Computed values

Task: estimate the rVV10 result for Ba$_2$Bi$_2$Te$_5$ (space group P$\bar{3}$m1) (keeping the Pb$_2$Bi$_2$Te$_5$ lattice).
Answer: calculated band-gap energy 0.00 eV

Task: estimate the DFT-PBEsol result for a sheet of Mo2SeS3 (+0.8% uniaxial strain along a shortest lattice vector).
Answer: ionization potential 5.79 eV

Task: estimate the DFT (LDA) result for HgPbSTe (space group R3m) (remark: doubtful: it includes the strain energy of another functional's geometry).
Answer: heat of formation -0.25 eV atom⁻¹

Q: What does PET-MAD-S 1.6 (machine-learned potential) give for TaNbC2 (space group Imma)?
A: The mean atomic volume is 11.2 Å³/atom.

Task: estimate the DFT-PBEsol result for Bi2WO6 (space group Cmce) (+1% uniaxial strain along [001]).
Answer: first-shell O bond distance (max.) 2.364 Å and mean transverse normal strain -0.400 %

Task: estimate the DFT-PBE result for ordered In$_{0.5}$Ga$_{0.5}$Sb (space group P3m1).
Answer: mean atomic volume 33.3 Å³/atom

Q: What does DFT (r2SCAN) give for A15 V$_3$Ge (space group Pm$\bar{3}$n)?
A: The a is 4.741 Å, the theoretical density is 7.028 g/cm3 and the mean distance to the closest neighbouring atom is 2.440 Å.
As measured, it has a = 4.769 Å (beta-W type (A15), X-ray diffraction).

Q: What does mBJ give for ScNbO4 (space group Cmmm) (on the lattice of YNbO4)?
A: The directionally averaged hole effective mass (harmonic mean) is 2.834 mₑ.

Task: estimate the SevenNet-0 (machine-learned potential) result for ordered CuS$_{0.5}$Se$_{0.5}$ (space group P3m1) (-2.25% (0001) biaxial strain).
Answer: mean atomic volume 18.0 Å³/atom

Q: What does SevenNet-l3i5 (machine-learned potential) give for Mn$_2$Ni$_4$MgSi (space group R$\bar{3}$m)?
A: The lowest zone-center optical phonon frequency (negative if imaginary) is 89.34 cm-1.

Task: estimate the DFT-PBE result for InGa$_2$Al$_3$Sb$_6$ (space group P31m) (remark: doubtful: the gap is so narrow that the bands may be inverted).
Answer: conduction-band effective mass 0.03 mₑ

Q: What does DFT (r2SCAN) give for AgCoGe2O6 (space group C2/c)?
A: The max. atomic spin moment m$_s$ is 3.030 μ_B.